With PBEsol on HSE06 geometries, we obtain for Au on Si's site next to In on Si's site in diamond cubic Si in Fd-3m (charge +1, spin 1/2, about Cs symmetry, nucleus: In with 3 Si at 2.54 to 2.55 Å and 1 Au at 2.73 Å, part of the defect, 4.03 Å from the atom with the most spin) a spin-up minus spin-down electron count in the atom's Voronoi cell of 0.017 electrons.
Calculations on Hf on Si's site next to Mg on Si's site in beta-Si3N4 in P63/m (charge -1, spin 1/2, about Cs symmetry, nucleus: Mg with 4 N at 1.90 to 2.01 Å, part of the defect, 2.01 Å from the atom with the most spin) with r2SCAN on HSE06 geometries yield a spin-up minus spin-down electron count in the atom's Voronoi cell of -0.003 electrons.
With r2SCAN on HSE06 geometries, we obtain for a Ni-for-Si substitution in zinc-blende SiGe in F-43m, no. 216 (an ordered alloy, charge -1, spin 1/2, about Cs symmetry, nucleus: Si with 4 Ge at 2.40 to 2.43 Å, 3.71 Å from the atom with the most spin, mean of 2 alike) (remark: not the lowest state that a search found; not HSE06's ground state) a spin-up minus spin-down electron count in the atom's Voronoi cell of 0.013 electrons.
With r2SCAN on HSE06 geometries, we obtain for an Ir-for-Si substitution in 4H-SiC (4H polytype, charge -1, spin 1, on the hexagonal site of Si, about Cs symmetry, nucleus: C with 4 Si at 1.87 to 1.89 Å, 4.77 Å from the atom with the most spin, mean of 2 alike) (remark: the ground state is unsure) a spin-up minus spin-down electron count in the atom's Voronoi cell of 0.019 electrons.